We ran r²SCAN on intermetallic WMoRuRh (P4mm) ((3,3) superlattice) and found that its ρ is 13.70 g/cc, its mean nearest-neighbor separation is 2.737 Å, its cell length a is 2.751 Å, its c-axis length is 23.26 Å, its mean interatomic distance between rhodium and its 12 nearest neighbouring atoms is 2.753 Å and its mean interatomic distance between ruthenium and its 12 nearest neighbouring atoms is 2.742 Å.
We ran PET-OMAD-S (machine-learned potential) on intermetallic Mg2YAg (F-43m) and found that its modulus of rigidity (Hill average) is 21.64 GPa, its Hill-averaged Young's modulus is 57.01 GPa, its C11 is 66.80 GPa, its C12 is 44.52 GPa, its C44 is 33.69 GPa and its νH is 0.317.